Computed values

β-IrSn4, after r2SCAN structural relaxation
functional: PBEsol + Boltzmann transport with a constant relaxation time
remark: the same calculation in r2SCAN missed its lab check on Hall coefficients for a constant mean free path
ordinary weak-field Hall coefficient at 295 K (negative if electron-like) (field along a): 7.38 ×10⁻¹⁰ m³/C
ordinary weak-field Hall coefficient at 295 K (negative if electron-like) (field along c): 7.43 ×10⁻¹⁰ m³/C
ordinary weak-field Hall coefficient at 295 K (negative if electron-like) (averaged over directions): 7.39 ×10⁻¹⁰ m³/C

Ru3Al2B2 [Cmmm], r2SCAN structure, axes c < a < b
functional: LAK + Boltzmann transport with a constant mean free path
remark: the same calculation in r2SCAN missed its lab check
ordinary weak-field Hall coefficient at 295 K (negative if electron-like) (field along a): 0.380 ×10⁻¹⁰ m³/C
ordinary weak-field Hall coefficient at 295 K (negative if electron-like) (field along b): 1.28 ×10⁻¹⁰ m³/C
ordinary weak-field Hall coefficient at 295 K (negative if electron-like) (field along c): -0.869 ×10⁻¹⁰ m³/C
ordinary weak-field Hall coefficient at 295 K (negative if electron-like) (averaged over directions): 0.262 ×10⁻¹⁰ m³/C

LiPtGa2 [Fm-3m], after r2SCAN structural relaxation
functional: PBEsol + Boltzmann transport with a constant mean free path
remark: the same calculation in r2SCAN missed its lab check
ordinary weak-field Hall coefficient at 295 K (negative if electron-like): 1.85 ×10⁻¹⁰ m³/C

Nb5Ge3B [P63/mcm], after r2SCAN structural relaxation
functional: r2SCAN + Boltzmann transport with a constant relaxation time
remark: this method missed its lab check on Hall coefficients for a constant mean free path; a component's sign depends on the scattering that is assumed
ordinary weak-field Hall coefficient at 295 K (negative if electron-like) (field along a): -5.16 ×10⁻¹⁰ m³/C
ordinary weak-field Hall coefficient at 295 K (negative if electron-like) (field along c): -0.995 ×10⁻¹⁰ m³/C
ordinary weak-field Hall coefficient at 295 K (negative if electron-like) (averaged over directions): -3.77 ×10⁻¹⁰ m³/C

YIr3B2 [P6/mmm], after r2SCAN structural relaxation
functional: r2SCAN + SOC + Boltzmann transport with a constant relaxation time
remark: the same calculation in r2SCAN missed its lab check on Hall coefficients for a constant mean free path; so anisotropic that a polycrystal's value can lie far from the mean
ordinary weak-field Hall coefficient at 295 K (negative if electron-like) (field along a): 4.09 ×10⁻¹⁰ m³/C
ordinary weak-field Hall coefficient at 295 K (negative if electron-like) (field along c): -0.185 ×10⁻¹⁰ m³/C
ordinary weak-field Hall coefficient at 295 K (negative if electron-like) (averaged over directions): 2.67 ×10⁻¹⁰ m³/C

L21 AgAuZn2, after r2SCAN structural relaxation
functional: LAK + Boltzmann transport with a constant relaxation time
remark: the same calculation in r2SCAN missed its lab check on Hall coefficients for a constant mean free path
ordinary weak-field Hall coefficient at 295 K (negative if electron-like): 0.529 ×10⁻¹⁰ m³/C

Pt2Si3 [P63/mmc], after r2SCAN structural relaxation
functional: r2SCAN + SOC + Boltzmann transport with a constant mean free path
remark: the same calculation in r2SCAN missed its lab check
ordinary weak-field Hall coefficient at 295 K (negative if electron-like) (field along a): 2.56 ×10⁻¹⁰ m³/C
ordinary weak-field Hall coefficient at 295 K (negative if electron-like) (field along c): 0.202 ×10⁻¹⁰ m³/C
ordinary weak-field Hall coefficient at 295 K (negative if electron-like) (averaged over directions): 1.77 ×10⁻¹⁰ m³/C

ZrNi2Al5 [I4/mmm], after r2SCAN structural relaxation
functional: r2SCAN + SOC + Boltzmann transport with a constant mean free path
remark: the same calculation in r2SCAN missed its lab check; so anisotropic that a polycrystal's value can lie far from the mean
ordinary weak-field Hall coefficient at 295 K (negative if electron-like) (field along a): 3.26 ×10⁻¹⁰ m³/C
ordinary weak-field Hall coefficient at 295 K (negative if electron-like) (field along c): 1.03 ×10⁻¹⁰ m³/C
ordinary weak-field Hall coefficient at 295 K (negative if electron-like) (averaged over directions): 2.52 ×10⁻¹⁰ m³/C

YSi2 [P6/mmm], r2SCAN structure
functional: LAK + Boltzmann transport with a constant mean free path
remark: the same calculation in r2SCAN missed its lab check; the lattice has imaginary phonons at 295 K in one or more functionals; the mean Hall coefficient's sign depends on the scattering that is assumed
ordinary weak-field Hall coefficient at 295 K (negative if electron-like) (field along a): 0.015 ×10⁻¹⁰ m³/C
ordinary weak-field Hall coefficient at 295 K (negative if electron-like) (field along c): 1.26 ×10⁻¹⁰ m³/C
ordinary weak-field Hall coefficient at 295 K (negative if electron-like) (averaged over directions): 0.431 ×10⁻¹⁰ m³/C

tetragonal BaNi2As2, after r2SCAN structural relaxation
functional: r2SCAN + SOC + Boltzmann transport with a constant relaxation time
remark: the same calculation in r2SCAN missed its lab check on Hall coefficients for a constant mean free path; a component's sign depends on the scattering that is assumed; so anisotropic that a polycrystal's value can lie far from the mean
ordinary weak-field Hall coefficient at 295 K (negative if electron-like) (field along a): -0.484 ×10⁻¹⁰ m³/C
ordinary weak-field Hall coefficient at 295 K (negative if electron-like) (field along c): -0.463 ×10⁻¹⁰ m³/C
ordinary weak-field Hall coefficient at 295 K (negative if electron-like) (averaged over directions): -0.477 ×10⁻¹⁰ m³/C

Nb3Ga2 [P4/mbm], after r2SCAN structural relaxation
functional: r2SCAN + SOC + Boltzmann transport with a constant mean free path
remark: the same calculation in r2SCAN missed its lab check; so anisotropic that a polycrystal's value can lie far from the mean
ordinary weak-field Hall coefficient at 295 K (negative if electron-like) (field along a): 6.33 ×10⁻¹⁰ m³/C
ordinary weak-field Hall coefficient at 295 K (negative if electron-like) (field along c): -3.72 ×10⁻¹⁰ m³/C
ordinary weak-field Hall coefficient at 295 K (negative if electron-like) (averaged over directions): 2.98 ×10⁻¹⁰ m³/C

Lu3Ru2Ge3 [Cmcm], structure optimized with r2SCAN, axes chosen so that c > b > a
functional: PBEsol + Boltzmann transport with a constant relaxation time
remark: the same calculation in r2SCAN missed its lab check on Hall coefficients for a constant mean free path; so anisotropic that a polycrystal's value can lie far from the mean
ordinary weak-field Hall coefficient at 295 K (negative if electron-like) (field along a): 11.5 ×10⁻¹⁰ m³/C
ordinary weak-field Hall coefficient at 295 K (negative if electron-like) (field along b): 10.7 ×10⁻¹⁰ m³/C
ordinary weak-field Hall coefficient at 295 K (negative if electron-like) (field along c): 8.81 ×10⁻¹⁰ m³/C
ordinary weak-field Hall coefficient at 295 K (negative if electron-like) (averaged over directions): 10.3 ×10⁻¹⁰ m³/C